Computed values

Crystal, Symmetry, System, Theory, "Electron mobility μ_⊥ (perpendicular to the strained plane, T = 300 K) [cm² V⁻¹ s⁻¹]", p-type carrier mobility at 300 K (orientational average) [cm² V⁻¹ s⁻¹], ⟨μ_h⟩ in the strained plane (300 K) [cm² V⁻¹ s⁻¹], out-of-plane hole mobility at 300 K (normal to the strain plane) [cm² V⁻¹ s⁻¹]
AlGaBP3, "P3m1, No. 156", +1.5% isotropic strain within the (0001) plane, PBEsol on HSE06 bands with spin–orbit coupling, 47.18, 331.7, 428.0, 139.2